Calculated properties

crystal, system, functional, remark, "ε(-1/-2) − E_VBM, a-InGaZnO₄ [eV]"
"C_O close to the interface of the a-SiO₂/a-InGaZnO₄ heterostructure, model no. 2", at a depth of 4.0 Å in amorphous InGaZnO₄ from interface 1, HSE06, one site in one model; a metastable level; the glass itself may hold the carrier; this method missed its lab check, 2.49